Calculated properties

Calculations on W2S3Se (space group P-6m2) (P-6m2 order with 15% unlike pairs) with PBE+D3(BJ) yield a density of 8.351 g/cm³, an average nearest-neighbour interatomic distance of 2.440 Å, an a-axis lattice constant of 3.183 Å and a lattice constant c of 24.60 Å.
Calculations on Co3Pd4Ni3 (space group Cm, No. 8) (-2.4% uniaxial strain parallel to [100]) with r²SCAN yield a calculated band-gap energy of 0.00 eV.